Simulation summary

| Compound | Symmetry | System | Method | Remark | Result |
|---|---|---|---|---|---|
| bare amorphous InGaZnO4 plus 7.7 HCl/nm² | - | recoil ejection of GaCl from the surface, kick along the outward normal to the group GaCl as a whole with ligands that it shared with its neighbours, which has 3 Ga-O, 1 Ga-Cl and 1 Cl-Zn bonds to the surface and whose Ga lies 4.11 Å below the highest atom, 1.16 nm² cell at 0 K, one trajectory after a recoil of 12.54 eV, the departing fragment being the kicked atoms with any ligands that hung on them, less any that have broken away | r²SCAN molecular dynamics | may be off, as the trajectory didn't conserve energy well; a learned potential made the glass | force pulling the departing fragment back (at 380.26 fs) -1.29 eV/Å; force pulling the departing fragment back (at 441.58 fs) -0.91 eV/Å |
| InSb (F-43m) with Si replacing 6.25% of the In atoms (9.0×10²⁰ cm⁻³) | - | periodically repeated neutral impurity, at the pure host's r2SCAN+rVV10 lattice constants, SOC not included | TASK on r²SCAN geometries | the same calculation in HSE06 missed its lab check; the Fermi level is uncertain; the sampled k-points may miss some valleys | Fermi level above the valence band edge 1.364 eV; rise of the absorption edge 1.058 eV |
| baddeleyite-type HfO2 | - | S_O–H_i complex, charge 0, spin 1/2, on the O site with 3 Hf at a mean 2.08 Å, about C1 symmetry, nucleus: Hf with 1 H at 1.98 Å, 6 O at 2.05 to 2.39 Å and 1 S at 2.39 Å, 1.98 Å from the atom with the most spin | HSE06 | this charge is never the stable one; the isotropic part lacks core polarization | isotropic ¹⁷⁷Hf hyperfine coupling a -18.0 MHz; axial ¹⁷⁷Hf hyperfine coupling b (A∥ = a + 2b) 7.97 MHz |
| Mg1 O1 | - | F_O–V_Mg complex, charge +2, spin 3/2, about C2v symmetry, nucleus: O with 6 Mg at 2.08 to 2.14 Å, 5.12 Å from the atom with the most spin, mean of 2 alike | r²SCAN on HSE06 geometries | HSE06, which gave the structure, may spread the hole too far; in a test radical the isotropic part was over 25% off the all-electron value | isotropic ¹⁷O hyperfine coupling a -1.36 MHz; axial ¹⁷O hyperfine coupling b (A∥ = a + 2b) -2.03 MHz |
| In1 P1 | F-43m | interstitial F at the In core of the 30° Shockley partial, Burgers vector 1/6⟨112⟩, line along ⟨110⟩, glide plane (111), core structure: glide set, with its core atoms paired along the line, one defect per 16.7 Å of line | r²SCAN | - | distance from F to its nearest atom (at the core, charge +1) 2.11 Å; Löwdin charge of F (at the core, charge +1) -0.53 e; distance of its best site from the core's centre (charge +1) 0.9 Å; excess Voronoi volume of its best site in the clean core (charge +1) 1.3 % |
| gaseous Zn(nBu) | - | name: butylzinc | binary-encounter-Bethe (BEB) theory on Hartree-Fock orbitals with an ωB97M-V threshold | this method missed its lab check | peak total electron-impact ionization cross section 14.1 Å² |
| hafnon (HfSiO4) | - | Ti_Hf–V_Hf complex, charge -1, spin 1/2, about C1 symmetry, nucleus: O with 1 Si at 1.63 Å and 2 Hf at 2.11 to 2.33 Å, 2.69 Å from the atom with the most spin | HSE06 | this charge is never the stable one | net p spin on the atom (in its PAW sphere) 0.034 electrons |
| C1 Si1 | F-43m | Fe on Si's site at the Si core of the Lomer edge dislocation, Burgers vector 1/2⟨110⟩, line along ⟨110⟩, glide plane (001), core structure: 5/7 ring, one defect per 12.3 Å of line | r²SCAN | the crystal between the cell's cores is strongly sheared | distance from Fe to its nearest atom (at the core, charge -1) 2.04 Å; Löwdin charge of Fe (at the core, charge -1) 1.37 e; Hirshfeld moment of Fe (at the core, charge -1) 3.77 μB; distance of its best site from the core's centre (charge -1) 1.9 Å; excess Voronoi volume of its best site in the clean core (charge -1) 14.5 % |
| C1 Zr1 | Fm-3m | interstitial Au (Au_i) diffusion | PBEsol on r²SCAN geometries | not checked against measurements | migration barrier (in all three dimensions) 3.07 eV; solution energy at the highest saddle (against bulk Au) 9.87 eV; energy of the true interstitial above the lowest form, where it takes a host atom's site 2.49 eV; migration barrier as a true interstitial, never resting on a host atom's site 0.57 eV |
| amorphous InGaZnO_x (In/Ga/Zn molar ratio 3/2/1) | - | In atom (bonded to 7 O; to 6 O without the defect; 2.75 Å from the defect) at interstitial H (charge -1; as a hydroxyl; nearest metals Ga at 2.6 Å, Ga at 2.6 Å, In at 2.6 Å, Ga at 2.6 Å and In at 2.7 Å) | r²SCAN | not checked against measurements; a learned potential made the glass; it may ionize in a larger cell; metals trap two of the electrons, and in HSE06 such forms are almost never as stable as charge +1; without the cell's charged background, about 0.2 eV higher per unit of positive charge; with the core hole its sign may differ | initial-state In 1s binding-energy shift (relative to its element's mean in the defect-free film) 0.05 eV; initial-state In 1s binding-energy shift (relative to the same atom without the defect) 0.02 eV |
| (2×2)-O_hcp/Ru(0001) at θ_O = 0.25 | - | surface Ru atom (bonded to 9 Ru, and to 2 C and Co of the adsorbate; 1.0 Å below the adsorbate-free surface's top heavy atom) beside reacted dicobalt hexacarbonyl tert-butylacetylene (split into C12H9Co2O6 (on O and Ru) and H (on Ru)), adsorbate coverage of 0.57 per nm² | r²SCAN+rVV10 | other products may be lower | shortest bond length Ru-Ru 2.65 Å; longest bond length Ru-Ru 2.74 Å; shortest bond length Ru-C (to the adsorbate) 2.18 Å; longest bond length Ru-C (to the adsorbate) 2.19 Å; bond length Ru-Co (to the adsorbate) 2.58 Å |
| N1 Sc1 | Fm-3m | under (111)[11-2] shear, all other stress components relaxed | r²SCAN | past the first instability in r2SCAN | volume change (at 10.5% shear strain) 1.3 %; volume change (at 14% shear strain) 2.3 %; volume change (at 17.5% shear strain) 3.5 %; volume change (at 21% shear strain) 5.1 %; volume change (at 24.5% shear strain) 6.8 %; volume change (at 28% shear strain) 8.8 % |
| monoclinic Ga2O3 | - | Sb_Ga defect, Ga sublattice position coordinated by 6 O atoms, mean separation 2.00 Å, total spin magnetization 1 μB (charge state +1), 0 μB (charge state 0) | HISS | one charge is never the lowest (negative U); such values missed their lab check | vertical emission energy if radiative (electron capture at charge +1) 0.09 eV; vertical photoionization energy (electron release from charge 0) 2.83 eV |
| inward diffusion of N at the Mo(100) surface | - | the most weakly bound atom of an adsorbed layer of 10.1 N atoms/nm² (8 per cell), with the others left on the surface, from its most stable site up to 2.15 Å deep to that 2.15 to 4.3 Å deep | r²SCAN+rVV10 + harmonic transition-state theory on rescaled rev-vdW-DF2 geometries and vibrations | not checked against measurements | log10 of the rate constant in s⁻¹ (200 °C) -8.9; log10 of the rate constant in s⁻¹ (300 °C) -5.1; log10 of the rate constant in s⁻¹ (400 °C) -2.5 |
| an extra W atom in borosilicate glass with four B to 15 Si | - | Fermi level at mid-gap | DD-PBE0 on r²SCAN geometries | not checked against measurements; the glass is a bond-switching model; no lower charge was tried | most stable charge state 2 e |
| gaseous Mo(NtBu)2Cl | - | name: bis(tert-butylimido)chloromolybdenum | binary-encounter-Bethe (BEB) theory on G0W0 levels//ωB97X-D3(BJ) | not checked against measurements | electron-impact ionization rate coefficient (Maxwellian electrons, kT = 2 eV) 1e-15 m³/s; electron-impact ionization rate coefficient (Maxwellian electrons, kT = 3 eV) 7.8e-15 m³/s; electron-impact ionization rate coefficient (Maxwellian electrons, kT = 5 eV) 5e-14 m³/s; electron-impact ionization rate coefficient (Maxwellian electrons, kT = 10 eV) 2.6e-13 m³/s |
| α-cristobalite SiO2(101) with 4.9 single silanols per nm² | - | O atom (in C4H12NO3Si; bonded to O and Si) of the adsorbed product of the step O-SiH2(NHtBu)* + O3 → O-SiH(NHtBu)(OOOH)* (earlier: SiH2(NHtBu)2 binds at O-H and loses NHtBu as tBuNH2), coverage 0.61 per nm² | r²SCAN ΔSCF on r²SCAN+rVV10 geometries | not checked against measurements; the product may have lower forms; less sure, as electrons probably drifted into a level that the hole pulls down | core-level O 1s binding-energy shift (relative to O bonded to O in gaseous O3) -2.97 eV; final-state (screening) part of the O 1s shift (relative to O bonded to O in gaseous O3) -1.64 eV |
| amorphous Ga-Zn oxide (Ga:Zn = 5:1) | - | Zn atom (bonded to 4 O at 1.97 to 2.09 Å), defect-free, quenched sample 8 | HSE06 on r²SCAN geometries | such values missed their lab check; a learned potential made the glass | quadrupole coupling C_Q of ⁶⁷Zn 23.3 MHz |
| near-interface H_i at the GaAs(110)/HfO2 interface | - | 0.2 Å into the GaAs from interface 2, the lower (110) face of GaAs against HfO2, bonded to 1 O at charge +1, bonded to 2 Hf at charge -1, Fermi level at the VBM of GaAs, against H2 molecules | HISS | one site in one model; its depth differs with its charge; not checked against measurements | formation energy (charge -1) 1.43 eV |
| hydrolysis of the Si–C bond in SiF3-CH2SiH3 (a cluster model of SiC or SiCO) by water in aqueous solution | - | +3 explicit H2O, pure H2O, associative | ωB97M-V/SMD//B3LYP-D4 | this method missed its lab check | Gibbs energy of the product complex relative to the separated reactants (25 °C) -57.0 kJ/mol |
| splitting of surface-bound SiI3OCH3 into surface-bound CH3O and SiI3 on the Si-terminated (210) face of HfSi (b shortest, a longest) | - | - | optB88-vdW//rev-vdW-DF2 | not checked against measurements; an adsorbate has partly split | reaction energy (each species adsorbed separately) -0.64 eV |
| Ru substituting for Al at the Σ5 (210)[001] symmetric tilt grain boundary in CsCl-type NiAl | - | 1.36 solute atoms per nm² | LAK + Landauer transport | the same calculation in r2SCAN missed its lab check on pure metals' clean boundaries; may not be converged | specific resistance added to the clean boundary's 0.16 fΩ m²; specific resistance 1.01 fΩ m²; mean electron reflection probability 50.6 %; Landauer conductance per area 0.5006 ×10¹⁵ S/m² |
| Al1 As4 In3 | P-43m | vanadium dopant on an In site, ordered structure, atoms exchanged with the bulk elements | rev-vdW-DF2 with HSE06 band edges | not checked against measurements | formation energy with Fermi level in mid gap 0.86 eV; most stable charge with Fermi level in mid gap 0.00 e |
| polar Pca2₁ ZrO2 containing Lu on 6.25% of cation sites together with compensating O-site vacancies on 1.56% of O sites | - | (111) epitaxial film, biaxial strain of -2%, alloy modelled by one Zr30Lu2O63 SQS, spatially uniform switching where the spacer layers turn polar and the polar layers turn into spacers | PBEsol | the same calculation in r2SCAN+rVV10 missed its lab check; real films switch at far lower fields | intrinsic coercive field from the path's steepest slope (forward) 8.3 MV/cm; intrinsic coercive field from the path's steepest slope (backward) 5.8 MV/cm |